Calculated properties

hexagonal La2O3(0001) hydroxylated to 10.0 OH groups/nm², surface O atom (bonded to 4 La; 3.4 Å below the adsorbate-free surface's top heavy atom) beside reacted SiCl4 (split into Cl3Si (on O) and Cl (on La)), coverage 0.83 per nm²
functional: PBEsol ΔSCF on r2SCAN+rVV10 geometries
remark: its lab check passed, but had no case like this; one of several forms of this termination; the surface is metastable, as it has a lower form; the substrate's O line converged slowly; other products may be lower; a little less sure, as it converged slowly
ΔBE(O 1s) vs. the substrate peak: -0.48 eV

ZrC (zirconium monocarbide) [No. 225], Co_Zr, rich limits set by the pure elements or spontaneous vacancies, ignoring other compounds
functional: optB86b-vdW on r2SCAN geometries
remark: not checked against measurements
defect formation energy of dissolved Co, Zr-rich chemical potentials, bulk Co reference: 4.82 eV
defect formation energy of dissolved Co, C-rich chemical potentials, bulk Co reference: 3.63 eV

a-InZnO (In:Zn = 1:2), O atom (bonded to 4 In; 3.52 Å from the defect) at interstitial H (charge -1; as a hydroxyl; nearest metals Zn at 2.2 Å, In at 2.5 Å, Zn at 2.5 Å, Zn at 2.6 Å and Zn at 2.7 Å)
functional: LAK on r2SCAN geometries
remark: such values missed their lab check; a learned potential made the glass; it may ionize in a larger cell; metals trap two of the electrons, and in HSE06 such forms are almost never as stable as charge +1; includes a lasting rearrangement of the glass; the sign means little, as η is near 1
¹⁷O quadrupole coupling constant (C_Q): -1.58 MHz

α-aluminium oxide [No. 167], (C_O + F_O) complex, in its lowest form at each charge
functional: r2SCAN
remark: the spin is unsure; its two charges lie on unlike sites or axes; not checked against measurements
(+/0) defect level above the top of the valence band: 2.32 eV
pressure coefficient of ε(+1/0) − E_V: 4 meV/GPa
pressure coefficient of the energy separation from the (+1/0) level up to the CBM: 46 meV/GPa

SiO2(101) (α-cristobalite, 4.9 single silanols/nm²), band of the C-C stretch of CH bonded to two C and Ru (the lower in wavenumber of 2 such; one mode per cell) at the reacting site before the step O-Ru(C5H5)* + H2O → O-Ru(OH)* + CpH (earlier: RuCp2 binds at O-H and loses Cp as CpH), 1.6 nm² cell
functional: r2SCAN+rVV10
average bond length for the stretching mode: 1.435 angstrom
k_∥ (Cartesian, interatomic, along the bond): 27.6 eV/Å²
relative weight of the specified vibration in the band: 77 %

diamond cubic Si [Fd-3m], Sb on Si's site next to Te on Si's site, charge 0, spin 1/2, about C3v symmetry, nucleus: Si with 4 Si at 2.35 to 2.36 Å, 5.72 Å from the atom with the most spin, mean of 6 alike
functional: HSE06
remark: the cell is far too small for this state; the isotropic part lacks core polarization
²⁹Si isotropic hyperfine coupling constant: -21.5 MHz
A_dip(²⁹Si) (A∥ = A_iso + 2A_dip): -0.32 MHz

Al2O3 on (0001)-oriented GaN, added F atom (bonded to 1 Ga at 1.92 Å and 1 Al at 1.97 Å with an angle of 92°; 0.2 Å into the amorphous Al2O3 from the interface at the Ga face (0001) of GaN) at an N vacancy with added 2 F (charge +1; 1.1 Å into the GaN from the interface at the Ga face (0001) of GaN) in a stack
functional: r2SCAN ΔSCF on HSE06 geometries
remark: atoms' shifts narrowly missed their lab check; one small model of the interface; the glass has partly ordered; includes a wider rearrangement of the stack
F 1s BE referenced to the GaN VBM (calibrated to a single experimental peak): 684.73 eV

MoS2 (molybdenum(IV) sulfide), struck Mo lattice atom, 2H polytype, bonded to 6 S, 150-atom cell at 0 K, at r2SCAN+rVV10's lattice, kicked about 3° off [0001], 48° from pointing at a bonded neighbour, on a line that passes 0.2 Å from the S atom 4.7 Å ahead, one trajectory after a recoil of 15.7 eV
functional: HSE06 on r2SCAN geometries
remark: not checked against measurements
excess potential energy ΔE_pot over the pristine lattice at the trajectory's highest-energy snapshot: 13.05 eV

InGaZnO4 (indium gallium zinc oxide) [No. 10], (Al_Zn + V_Ga) complex, with its cations ordered, net spin 1 μB at charge -1 and 0 μB at charge -2
functional: HSE06
remark: one charge is never the lowest (negative U); the same atoms are lower as another defect; such values missed their lab check
relaxation energy in charge state -1, from the equilibrium geometry of charge state -2: 0.87 eV
dimensionless Huang–Rhys coupling constant S for the defect relaxing in charge state -1 from its charge -2 geometry: 28
effective phonon frequency ħΩ for charge state -1 in the -1/-2 configuration coordinate diagram: 25 meV
relaxation energy in charge state -2, from the equilibrium geometry of charge state -1: 1.27 eV
dimensionless Huang–Rhys coupling constant S for the defect relaxing in charge state -2 from its charge -1 geometry: 35
effective phonon frequency ħΩ for charge state -2 in the -1/-2 configuration coordinate diagram: 33 meV

inward diffusion of O at the N-terminated ε-TaN(10-11) surface, 1.2 O atoms/nm², from its most stable site on the surface to that up to 2.15 Å deep
functional: RPBE + harmonic transition-state theory on rescaled rev-vdW-DF2 geometries and vibrations
remark: not checked against measurements
rate constant at 200 °C expressed as log₁₀(k/s⁻¹): -17.0
rate constant at 300 °C expressed as log₁₀(k/s⁻¹): -11.8
rate constant at 400 °C expressed as log₁₀(k/s⁻¹): -8.2

hydroxylated rutile-SnO2(110) carrying 4.7 terminal OH nm⁻² and 4.7 bridging OH nm⁻², reaction OH* + HCOOH → O2CH* + H2O (surface group's replacement), 1.29 nm² cell
functional: RPBE//r2SCAN+rVV10
remark: not checked against measurements; sensitive to the slab's thickness
surface reaction barrier from the adsorbed reactant, E_act: 1.38 eV
relative energy of the transition state (zero = separated reactants): 1.20 eV
activation energy of the reverse reaction starting from the adsorbed products: 1.38 eV

reaction Ni(EtCp)2(g) + 1/2 Si2Cl6(g) + 1/2 H2(g) → NiSi(s) + 2 cyclo[C(CHCH3)CHCHCHCH](g) + 3 HCl(g)
functional: rev-vdW-DF2
remark: this method missed its lab check, putting depositions too far uphill
electronic contribution to the reaction energy: 2.60 eV
ΔG at 200 °C with each gas at 1 bar: 0.18 eV
ΔG at 300 °C with each gas at 1 bar: -0.26 eV
ΔG at 400 °C with each gas at 1 bar: -0.70 eV

HF/H3O⁺-mediated cleavage of the Ge–N bond in aqueous solution (oxidised germanium nitride surface modelled as a GeF3-NHGe(OH)3 cluster), 3 further explicit waters, etchant at 1 mol/L, its parts already together, associative path
functional: ωB97M-V/C-PCM//B3LYP-D4
remark: this method missed its lab check
Gibbs free energy change from the separated reactants to the product complex at 25 °C: -55.9 kJ mol⁻¹

HfF4(100) surface, ligand transfer F* + SiCl4 → Cl* + SiFCl3, which hands Cl to a top Hf atom (originally bonded to 6 F; already with 2 Cl in place of as many F), 1.52 nm² cell
functional: r2SCAN+rVV10
ZPE(TS) − ZPE(adsorbed state): 0.01 eV
ZPE(TS) − ZPE(separated reactants): 0.02 eV
zero-point correction to the adsorption energy before reaction: 0.01 eV

amorphous Ga-Zn oxide (Ga:Zn = 5:1), O atom (bonded to 3 Ga; to 3 Ga and 1 Zn without the defect; 2.87 Å from the defect) at an O vacancy holding two H (charge 0; as two H on metals; the missing O was bonded to 3 Ga; nearest metals Ga at 1.7 Å, Ga at 1.9 Å, Ga at 2.1 Å, Zn at 2.9 Å and Ga at 3.0 Å)
functional: r2SCAN
remark: not checked against measurements; a learned potential made the glass; with the core hole its sign may differ
initial-state O 1s core-level binding energy shift relative to the O average in the defect-free film: 0.69 eV
change in the atom's initial-state O 1s binding energy on introducing the defect: -0.05 eV

vacancy-compensated Sr-doped Pca2₁ HfO2, Sr on 6.25% of cation sites and vacancies on 3.12% of O sites, (111) film at 0% biaxial strain, one quasi-random Hf30Sr2O62 cell, uniform polarization reversal through the tetragonal structure
functional: r2SCAN+rVV10
remark: this method missed its lab check; the tetragonal structure is distorted; real films switch at far lower fields
intrinsic E_c from the steepest slope of the path (forward): 16.4 MV/cm
homogeneous-switching coercive field from the path's steepest slope, backward: 9.1 MV/cm